DFT results

Q: What does transition-state theory on rev-vdW-DF2//r2SCAN+rVV10 give for tetrakis(dimethylamido)hafnium adsorbed on a full inhibitor layer of aniline (bound by aniline → C6H6N* + ½ H2; 2.0 per nm²), less one molecule per cell, on clean W(110) (supercell area 1.48 nm², p_gas = 10 Pa) (remark: not checked against measurements; with estimated vibrations)?
A: The log10 of the equilibrium fractional coverage by the intact molecule, ignoring reactions (250 °C) is -0.1.

Q: What does HISS give for titanium on the silicon site complexed with a vacant carbon site in 4H-SiC (C_h–Si_k site pair, total magnetization 1 μ_B (q = -1) and 0 μ_B (q = -2)) (remark: such values missed their lab check)?
A: The vertical emission energy if radiative (electron capture at charge -1) is 0.50 eV, the vertical photoionization energy (electron release from charge -2) is 1.44 eV, the vertical emission energy if radiative (hole capture at charge -2) is 2.24 eV and the vertical photoionization energy (hole release from charge -1) is 3.19 eV.

Task: estimate the DFT-PBEsol result for wurtzite ZnO doped with 25% Be on the cation sites ((0001) film, ε_xx = ε_yy = +2%, single SQS cell (Zn36Be12O48), single ferroelectric domain) (remark: not checked against measurements).
Answer: elastic constant C11 219 GPa, elastic constant C12 109 GPa, elastic constant C13 103 GPa, elastic constant C33 213 GPa and elastic constant C44 53 GPa

Task: estimate the LAK on r2SCAN geometries result for an O atom (bonded to 1 In and 2 Ga; 3.12 Å from the defect) at interstitial H (charge +1; as a hydroxyl; nearest metals Ga at 2.5 Å, Zn at 2.5 Å, In at 3.0 Å, Ga at 3.4 Å and In at 3.4 Å) in amorphous InGaZnO_x (In/Ga/Zn molar ratio 1/4/1) (remark: such values missed their lab check; a learned potential made the glass).
Answer: quadrupole coupling C_Q of ¹⁷O 5.02 MHz

Q: What does a collision-limit estimate on r2SCAN-D4//PBE0-D3(BJ) give for the gas-phase reaction Ge(acac)2 → Ge(acac) + acac (acac: acetylacetonato) (remark: not checked against measurements)?
A: The log10 of an upper bound on the high-pressure rate constant in s⁻¹ (200 °C) is -16.4, the log10 of an upper bound on the high-pressure rate constant in s⁻¹ (300 °C) is -9.9 and the log10 of an upper bound on the high-pressure rate constant in s⁻¹ (400 °C) is -5.4.

Q: What does ωB97M-V//ωB97X-D3(BJ) give for the gas-phase dissociative electron attachment e⁻ + BCl(OEt) → B(OEt)⁻ (as loosely held pieces) + Cl (remark: not checked against measurements)?
A: The thermochemical threshold energy at 0 K is 2.25 eV.

Task: estimate the HSE06-D3(BJ)//r2SCAN+rVV10 result for the reaction Ru(C5H5)* + H2 → RuH* + CpH on hydroxylated monoclinic ZrO2(-111), with 4.5 bridging OH per nm², carrying the product of O-H* + RuCp2 → O-Ru(C5H5)* + CpH (1.33 nm² surface unit cell) (remark: not checked against measurements; the precursor's own reaction is doubtful).
Answer: reaction energy (from the separated reactants to the adsorbed products) 0.26 eV, reaction energy (from the separated reactants to the separated products) 3.30 eV and desorption energy of the gaseous product 3.04 eV

Task: estimate the r2SCAN + transition-state theory with r2SCAN vibrations result for TiSi [Pnma] (0.2 at.% excess Ti) (remark: this method missed its lab check on diffusion in compounds; leaves out a mechanism that could be faster; uses lower magnetic states in which it wasn't relaxed; a lower path may exist).
Answer: Arrhenius activation energy at 300 °C of the net-transport (not tracer) diffusivity of Ti (along b) 1.54 eV, log10 of the net-transport (not tracer) diffusivity of Ti in cm²/s at 100 °C (along b) -26.3, log10 of the net-transport (not tracer) diffusivity of Ti in cm²/s at 300 °C (along b) -19.0, log10 of the net-transport (not tracer) diffusivity of Ti in cm²/s at 400 °C (along b) -17.0, prefactor of the net-transport (not tracer) diffusivity of Ti (along b) 4e-06 cm²/s and activation volume of the net-transport (not tracer) diffusivity of Ti (along b) 0.29 atomic volumes

Task: estimate the DFT-r2SCAN result for phosphorus on the oxygen site in beta-Ga2O3 (lowest formation energy configuration for each q) (remark: its two charges lie on unlike sites or axes; not checked against measurements).
Answer: transition level above valence band (+1/-1) 2.24 eV, pressure coefficient of the transition level's height above the valence band (+1/-1) -1 meV/GPa and pressure coefficient of the transition level's depth below the conduction band (+1/-1) 46 meV/GPa

Task: estimate the DFT-r2SCAN result for an In atom (with a share of the trapped electrons; neighbours O at 2.24, 2.24, 2.26, 2.32 and 2.41 Å; nearest metal In at 3.04 Å; 1.75 Å from the defect) at an O vacancy (charge 0; the missing O was bonded to 3 In; nearest metals In at 1.5 Å, In at 1.8 Å, In at 3.0 Å, In at 3.6 Å and In at 3.7 Å) in In2O3 in the amorphous phase (remark: such values missed their lab check, which had only other elements; a learned potential made the glass).
Answer: quadrupole coupling C_Q of ¹¹⁵In 189 MHz and field-gradient asymmetry η 0.64

Task: estimate the PBE0-D3(BJ)/SMD//B3LYP-D4 result for the aqueous oxidation of the Si-H bond of Si(SiH3)F2-H (a cluster model of silicon) by HO2⁻ (3 further explicit waters, etchant at 1 mol/L, multistep oxidation) (remark: this method missed its lab check).
Answer: Gibbs energy barrier at 25 °C (largest rise from the reactants or any minimum reached first) 51.0 kJ/mol and log10 of the Eyring rate per bond in s⁻¹ (25 °C, 1 mol/L of etchant) 3.9

Task: estimate the transition-state theory on optB88-vdW//r2SCAN+rVV10 result for tetrakis(dimethylamido)hafnium adsorbed on a full inhibitor layer of benzotriazole (bound by benzotriazole + OH* → C6H4N3* + H2O; 2.1 per nm²) on amorphous SiO2 with 4.1 OH per nm² (1.45 nm² cell, gas at 10 Pa) (remark: not checked against measurements; one patch of a glass that a learned potential made; the slab has a lower form; with estimated vibrations).
Answer: log10 of the equilibrium fractional coverage by the intact molecule, ignoring reactions (250 °C) -4.2